Calculated properties

Formula & Symmetry & Theory & Result \\
\hline
Sc4InGeC2 & P-6m2, hexagonal & PBEsol & density of states within about 0.2 eV of the Fermi level 0.465 states/eV per atom; shear modulus (Hill average) 65.69 GPa; Young's modulus (Hill average) 161.2 GPa; elastic constant C11 201.3 GPa; elastic constant C12 60.46 GPa; elastic constant C13 40.17 GPa \\
AgAl4 & I4/mmm, tetragonal & SevenNet-0 (machine-learned potential) & volume 16.8 Å³/atom \\